compound  symmetry  theory  result
Co2Ga2Sn  P-3m1, no. 164  r2SCAN  softest optical mode frequency at q = 0 (negative if unstable) 117.0 1/cm
Co5Ni3Pd2  Amm2, no. 38  SevenNet-0 (machine-learned potential)  softest optical mode frequency at q = 0 (negative if unstable) 55.04 1/cm
C5Cl2BrI2N  P2_1/c, no. 14  r2SCAN+D3(BJ)  softest optical mode frequency at q = 0 (negative if unstable) 14.62 1/cm; average high-frequency dielectric constant 3.473; directionally averaged long-wavelength refractive index 1.863
TiCu2Al5  I4/mmm, no. 139  PBEsol  softest optical mode frequency at q = 0 (negative if unstable) 125.2 1/cm